Task: estimate the r2SCAN+rVV10 result for the reaction Ru(tmm)(CO)3 → Ru(tmm)(CO)2* + CO* (Ru(tmm)(CO)3 = tricarbonyl(trimethylenemethane)ruthenium) at a full inhibitor layer of 1,3-diisopropylimidazol-2-ylidene (bound by IiPr → IiPr*; 1.3 per nm²) on clean (111) surface of copper (1.48 nm² periodic slab model) (remark: the inhibitors move aside, over an unknown barrier).
Answer: Bader charge on the reacting Cu atom in the transition state 0.13 e, Bader charge on the reacting Ru atom in the transition state 0.62 e and Bader charge on the reacting C atom in the transition state 0.71 e